Simulation summary

According to BEEF-vdW, a neutral oxygen-site vacancy (VO) in Cu6O8Y [Fm-3m, No. 225] (60-atom simulation cell) has a mean density of states in a window of roughly ±0.4 eV centred on EF of 0.462 states/eV per atom. At the DFT-PBEsol level, Ba4InO [I41/a, No. 88] shows a mean density of states in a window of roughly ±0.4 eV centred on EF of 1.041 states/eV per atom, an elastic stiffness coefficient c11 of 26.33 GPa, an elastic stiffness coefficient c12 of 14.80 GPa, an elastic stiffness coefficient c13 of 12.30 GPa, an elastic stiffness coefficient c33 of 25.57 GPa and an elastic stiffness coefficient c44 of 3.93 GPa.